First-principles data

| crystal | space group | case | theory | remark | binding energy of a single interstitial Se atom [eV] |
|---|---|---|---|---|---|
| Ba5Ga6O14 | Cmc2_1, No. 36 | Se interstitial defect | DFT-r2SCAN | for that concentration alone | -1.76 |
| HfTi3N4 | Pm-3m, No. 221 | Se interstitial defect | DFT-r2SCAN | with one N atom pushed out of its site, with the framework broken | -6.34 |